Computed values

compound & symmetry & method & average volume per atom [Å^3/atom] \\
\hline
W2SnS5Te & Cm & r2SCAN+rVV10 & 21.7 \\